Simulation summary

crystal; symmetry; case; method; remark; isotropic ²⁷Al hyperfine coupling a [MHz]; axial ²⁷Al hyperfine coupling b (A∥ = a + 2b) [MHz]
wurtzite AlN; P63mc; Mo on Al's site, charge 0, spin 1/2, about Cs symmetry, nucleus: Al with 4 N at 1.88 to 1.89 Å, 3.13 Å from the atom with the most spin, mean of 2 alike; r2SCAN on HSE06 geometries; "the ground state is unsure; the isotropic part lacks core polarization"; 20.0; 1.75
alpha-Al2O3; R-3c; Sc on Al's site, charge +1, spin 1/2, about C1 symmetry, nucleus: Al with 6 O at 1.82 to 1.99 Å, 1.86 Å from the atom with the most spin; r2SCAN on HSE06 geometries; the isotropic part lacks core polarization; -19.7; 0.49